crystal & case & method & remark & result \\
\hline
the reaction cyclo[C(CH(CH3)2)CHCHC(CH2)CHCH]* → cyclo[C(C(CH3)2)CHCHC(CH2)CHCH]* + H* on Ru(0001) & - & RPBE//rev-vdW-DF2 & - & activation barrier relative to the adsorbed reactant 0.68 eV \\
decomposition of adsorbed Mo(C6H6)(CO)3 to adsorbed Mo(C6H6)(CO)2 and adsorbed CO on Mo(110) with 11.4 preadsorbed O atoms per nm² & surface cell area 1.75 nm² & optB88-vdW//rev-vdW-DF2 & the same calculation in rev-vdW-DF2 missed its lab check on clean surfaces' barriers; the layer rearranges into a higher form than its reference, and a lower one may exist; the layer has a lower arrangement that the search missed & activation barrier relative to the adsorbed reactant 0.37 eV; Ea of the reverse step, with the products adsorbed apart as the reference 1.34 eV \\
dissociation step Zn(C2H5)(a) → Zn(a) + C2H5(a) on rhodium (111) & - & rev-vdW-DF2 & this method missed its lab check & activation barrier relative to the adsorbed reactant 0.45 eV \\